DFT results

YPdGe (Imm2), r2SCAN-optimized geometry with lattice parameters a < c < b / LAK / ballistic conductance per unit area across the (111) plane: 0.375 ×10¹⁵ S/m²
Ca2AgSi3 (Fmmm), structure optimized with r2SCAN, axes chosen so that c > b > a / HSE06 / ballistic conductance per unit area across the (111) plane: 0.115 ×10¹⁵ S/m²
L10 NbIr / RPBE (remark: not checked against measurements; the lattice has imaginary phonons at 295 K in one or more functionals) / ballistic conductance per unit area across the (001) plane: 1.11 ×10¹⁵ S/m² / ballistic conductance per unit area across the (100) plane: 1.18 ×10¹⁵ S/m² / ballistic conductance per unit area across the (110) plane: 1.31 ×10¹⁵ S/m² / ballistic conductance per unit area across the (101) plane: 1.26 ×10¹⁵ S/m² / ballistic conductance per unit area across the (111) plane: 1.32 ×10¹⁵ S/m² / average Sharvin conductance per unit area over all plane orientations: 1.26 ×10¹⁵ S/m²
SrPd3O4 (Pm-3n), r2SCAN-relaxed structure / LAK (remark: it has a gap, or nearly one, in some functional, so may be no metal) / ballistic conductance per unit area across the (001) plane: 0.0546 ×10¹⁵ S/m² / ballistic conductance per unit area across the (110) plane: 0.0563 ×10¹⁵ S/m² / ballistic conductance per unit area across the (111) plane: 0.0563 ×10¹⁵ S/m²
A15 Nb3Bi, r2SCAN-relaxed structure / r2SCAN / ballistic conductance per unit area across the (001) plane: 0.199 ×10¹⁵ S/m² / ballistic conductance per unit area across the (110) plane: 0.209 ×10¹⁵ S/m² / ballistic conductance per unit area across the (111) plane: 0.215 ×10¹⁵ S/m²
Pt5AgP (P4/mmm), r2SCAN-relaxed structure / LAK (remark: the lattice has imaginary phonons at 295 K in one or more functionals) / ballistic conductance per unit area across the (001) plane: 0.805 ×10¹⁵ S/m² / ballistic conductance per unit area across the (100) plane: 0.798 ×10¹⁵ S/m² / ballistic conductance per unit area across the (110) plane: 0.797 ×10¹⁵ S/m² / ballistic conductance per unit area across the (101) plane: 0.818 ×10¹⁵ S/m² / ballistic conductance per unit area across the (111) plane: 0.797 ×10¹⁵ S/m²
o-ScRuSi / r²SCAN + SOC (remark: not checked against measurements) / ballistic conductance per unit area across the (001) plane: 0.518 ×10¹⁵ S/m² / ballistic conductance per unit area across the (100) plane: 0.371 ×10¹⁵ S/m² / ballistic conductance per unit area across the (010) plane: 0.656 ×10¹⁵ S/m² / ballistic conductance per unit area across the (110) plane: 0.588 ×10¹⁵ S/m² / ballistic conductance per unit area across the (101) plane: 0.465 ×10¹⁵ S/m² / ballistic conductance per unit area across the (011) plane: 0.641 ×10¹⁵ S/m²
Cu2ScAl (Fm-3m) / r2SCAN (remark: not checked against measurements) / ballistic conductance per unit area across the (001) plane: 0.572 ×10¹⁵ S/m² / ballistic conductance per unit area across the (110) plane: 0.596 ×10¹⁵ S/m² / ballistic conductance per unit area across the (111) plane: 0.637 ×10¹⁵ S/m² / average Sharvin conductance per unit area over all plane orientations: 0.606 ×10¹⁵ S/m²
CsRh2As2 (I4/mmm), r2SCAN-relaxed structure / LAK / ballistic conductance per unit area across the (001) plane: 0.0984 ×10¹⁵ S/m² / ballistic conductance per unit area across the (100) plane: 0.340 ×10¹⁵ S/m² / ballistic conductance per unit area across the (110) plane: 0.331 ×10¹⁵ S/m² / ballistic conductance per unit area across the (101) plane: 0.329 ×10¹⁵ S/m² / ballistic conductance per unit area across the (111) plane: 0.326 ×10¹⁵ S/m²
MoGe2 (Pnma), r2SCAN structure, axes b < a < c / LAK / ballistic conductance per unit area across the (111) plane: 0.0603 ×10¹⁵ S/m²
V8N (P42/mnm), r2SCAN-relaxed structure / LAK / ballistic conductance per unit area across the (001) plane: 1.05 ×10¹⁵ S/m² / ballistic conductance per unit area across the (100) plane: 0.616 ×10¹⁵ S/m² / ballistic conductance per unit area across the (110) plane: 0.631 ×10¹⁵ S/m² / ballistic conductance per unit area across the (101) plane: 1.01 ×10¹⁵ S/m² / ballistic conductance per unit area across the (111) plane: 0.981 ×10¹⁵ S/m²
bcc Ca, r2SCAN-relaxed structure / LAK (remark: the lattice has imaginary phonons at 295 K in one or more functionals) / ballistic conductance per unit area across the (001) plane: 0.714 ×10¹⁵ S/m² / ballistic conductance per unit area across the (110) plane: 0.698 ×10¹⁵ S/m² / ballistic conductance per unit area across the (111) plane: 0.675 ×10¹⁵ S/m²
Heusler Ni2ZrIn (Fm-3m), r2SCAN-relaxed structure / HSE06 / ballistic conductance per unit area across the (001) plane: 0.595 ×10¹⁵ S/m² / ballistic conductance per unit area across the (110) plane: 0.645 ×10¹⁵ S/m² / ballistic conductance per unit area across the (111) plane: 0.682 ×10¹⁵ S/m²
CaCd2 (Imma), structure optimized with r2SCAN, axes chosen so that c > b > a / r²SCAN + SOC / ballistic conductance per unit area across the (111) plane: 0.489 ×10¹⁵ S/m²
AlB2-type LuB2, r2SCAN-relaxed structure / PBEsol / ballistic conductance per unit area across the (0001) plane: 0.649 ×10¹⁵ S/m² / ballistic conductance per unit area across the (10-10) plane: 0.753 ×10¹⁵ S/m² / ballistic conductance per unit area across the (11-20) plane: 0.750 ×10¹⁵ S/m² / ballistic conductance per unit area across the (10-11) plane: 0.741 ×10¹⁵ S/m²
HfOsSi (Ima2), r2SCAN structure, axes c < a < b / r²SCAN + SOC / ballistic conductance per unit area across the (111) plane: 0.243 ×10¹⁵ S/m²
RhGa3 (Cmcm), r2SCAN-optimized geometry with lattice parameters a < c < b / r²SCAN + SOC / ballistic conductance per unit area across the (111) plane: 0.416 ×10¹⁵ S/m²
Fe2P-type Pt2Ge (P-62m), r2SCAN-relaxed structure / HSE06 / ballistic conductance per unit area across the (0001) plane: 0.452 ×10¹⁵ S/m² / ballistic conductance per unit area across the (10-10) plane: 0.290 ×10¹⁵ S/m² / ballistic conductance per unit area across the (11-20) plane: 0.299 ×10¹⁵ S/m² / ballistic conductance per unit area across the (10-11) plane: 0.409 ×10¹⁵ S/m²
Sc5Re2C7 (Cmmm), r²SCAN geometry, c < a < b setting / r²SCAN + SOC / ballistic conductance per unit area across the (111) plane: 0.285 ×10¹⁵ S/m²
CrB-type VB / r2SCAN (remark: not checked against measurements) / ballistic conductance per unit area across the (001) plane: 0.608 ×10¹⁵ S/m² / ballistic conductance per unit area across the (100) plane: 0.473 ×10¹⁵ S/m² / ballistic conductance per unit area across the (010) plane: 0.600 ×10¹⁵ S/m² / ballistic conductance per unit area across the (110) plane: 0.491 ×10¹⁵ S/m² / ballistic conductance per unit area across the (101) plane: 0.537 ×10¹⁵ S/m² / ballistic conductance per unit area across the (011) plane: 0.608 ×10¹⁵ S/m²
Pt5CdP (P4/mmm), r2SCAN-relaxed structure / r2SCAN / ballistic conductance per unit area across the (001) plane: 0.454 ×10¹⁵ S/m² / ballistic conductance per unit area across the (100) plane: 0.471 ×10¹⁵ S/m² / ballistic conductance per unit area across the (110) plane: 0.470 ×10¹⁵ S/m² / ballistic conductance per unit area across the (101) plane: 0.483 ×10¹⁵ S/m² / ballistic conductance per unit area across the (111) plane: 0.484 ×10¹⁵ S/m²
ReSi (P213), r2SCAN structure / HSE06 / ballistic conductance per unit area across the (001) plane: 0.521 ×10¹⁵ S/m² / ballistic conductance per unit area across the (110) plane: 0.494 ×10¹⁵ S/m² / ballistic conductance per unit area across the (111) plane: 0.503 ×10¹⁵ S/m²
SrPdIn (Pnma), relaxed using the r2SCAN functional, b the shortest axis and c the longest / HSE06 / ballistic conductance per unit area across the (111) plane: 0.457 ×10¹⁵ S/m²
Ti2GaN (P63/mmc), r2SCAN structure / r2SCAN / ballistic conductance per unit area across the (0001) plane: 0.471 ×10¹⁵ S/m² / ballistic conductance per unit area across the (10-10) plane: 0.453 ×10¹⁵ S/m² / ballistic conductance per unit area across the (11-20) plane: 0.448 ×10¹⁵ S/m² / ballistic conductance per unit area across the (10-11) plane: 0.469 ×10¹⁵ S/m²
LiCaGe2 (Pnma), relaxed using the r2SCAN functional, b the shortest axis and c the longest / PBEsol / ballistic conductance per unit area across the (001) plane: 0.196 ×10¹⁵ S/m² / ballistic conductance per unit area across the (100) plane: 0.218 ×10¹⁵ S/m² / ballistic conductance per unit area across the (010) plane: 0.333 ×10¹⁵ S/m² / ballistic conductance per unit area across the (110) plane: 0.334 ×10¹⁵ S/m² / ballistic conductance per unit area across the (101) plane: 0.209 ×10¹⁵ S/m² / ballistic conductance per unit area across the (011) plane: 0.325 ×10¹⁵ S/m²
Ni3Sb (Pmmn), with the a axis shorter than b / r2SCAN (remark: not checked against measurements) / ballistic conductance per unit area across the (111) plane: 0.896 ×10¹⁵ S/m² / average Sharvin conductance per unit area over all plane orientations: 0.871 ×10¹⁵ S/m²
D022 Al3Hf (I4/mmm), D022 structure / TASK (remark: not checked against measurements) / ballistic conductance per unit area across the (001) plane: 0.472 ×10¹⁵ S/m² / ballistic conductance per unit area across the (100) plane: 0.516 ×10¹⁵ S/m² / ballistic conductance per unit area across the (110) plane: 0.463 ×10¹⁵ S/m² / ballistic conductance per unit area across the (101) plane: 0.511 ×10¹⁵ S/m² / ballistic conductance per unit area across the (111) plane: 0.471 ×10¹⁵ S/m² / average Sharvin conductance per unit area over all plane orientations: 0.491 ×10¹⁵ S/m²
LiAu3Sn4 (P63mc), r2SCAN-relaxed structure / PBEsol / ballistic conductance per unit area across the (0001) plane: 0.260 ×10¹⁵ S/m² / ballistic conductance per unit area across the (10-10) plane: 0.411 ×10¹⁵ S/m² / ballistic conductance per unit area across the (11-20) plane: 0.417 ×10¹⁵ S/m² / ballistic conductance per unit area across the (10-11) plane: 0.412 ×10¹⁵ S/m²
Pt5TlAs (P4/mmm), r2SCAN-relaxed structure / r²SCAN + SOC / ballistic conductance per unit area across the (001) plane: 0.219 ×10¹⁵ S/m² / ballistic conductance per unit area across the (100) plane: 0.154 ×10¹⁵ S/m² / ballistic conductance per unit area across the (110) plane: 0.163 ×10¹⁵ S/m² / ballistic conductance per unit area across the (101) plane: 0.177 ×10¹⁵ S/m² / ballistic conductance per unit area across the (111) plane: 0.172 ×10¹⁵ S/m²
LaOs2B2 (Fddd), structure optimized with r2SCAN, axes chosen so that c > b > a / PBEsol / ballistic conductance per unit area across the (001) plane: 0.338 ×10¹⁵ S/m² / ballistic conductance per unit area across the (100) plane: 0.207 ×10¹⁵ S/m² / ballistic conductance per unit area across the (010) plane: 0.333 ×10¹⁵ S/m² / ballistic conductance per unit area across the (110) plane: 0.258 ×10¹⁵ S/m² / ballistic conductance per unit area across the (101) plane: 0.274 ×10¹⁵ S/m² / ballistic conductance per unit area across the (011) plane: 0.348 ×10¹⁵ S/m²
Lu3Ru2Ge3 (Cmcm), structure optimized with r2SCAN, axes chosen so that c > b > a / LAK / ballistic conductance per unit area across the (001) plane: 0.158 ×10¹⁵ S/m² / ballistic conductance per unit area across the (100) plane: 0.314 ×10¹⁵ S/m² / ballistic conductance per unit area across the (010) plane: 0.199 ×10¹⁵ S/m² / ballistic conductance per unit area across the (110) plane: 0.298 ×10¹⁵ S/m² / ballistic conductance per unit area across the (101) plane: 0.304 ×10¹⁵ S/m² / ballistic conductance per unit area across the (011) plane: 0.186 ×10¹⁵ S/m²
Zr2CuSi4 (Cmcm), r2SCAN structure, axes c < a < b / LAK / ballistic conductance per unit area across the (001) plane: 0.357 ×10¹⁵ S/m² / ballistic conductance per unit area across the (100) plane: 0.403 ×10¹⁵ S/m² / ballistic conductance per unit area across the (010) plane: 0.171 ×10¹⁵ S/m² / ballistic conductance per unit area across the (110) plane: 0.402 ×10¹⁵ S/m² / ballistic conductance per unit area across the (101) plane: 0.339 ×10¹⁵ S/m² / ballistic conductance per unit area across the (011) plane: 0.357 ×10¹⁵ S/m²